Q: What does PET-OMat-S (machine-learned potential) give for Fe2PtPd in P4/mmm?
A: The bulk modulus B_0 is 120 GPa.

Task: estimate the GGA-PBEsol result for Ni3RhAl8 in Pm-3m.
Answer: bulk modulus B_0 123 GPa